PBE0-D3(BJ) gives the gas-phase reaction Rh(thd)(C2H4)2 → Rh(C2H4)2 + thd (thd: 2,2,6,6-tetramethyl-3,5-heptanedionato) a Rh-O distance to the leaving ligand in the reactant of 2.028 Å, a total Wiberg-Mayer bond order to the leaving ligand of 0.69, a Bader charge on the leaving ligand in the reactant of -0.60 e and an electronic dissociation energy to unrelaxed fragments of 485 kJ/mol.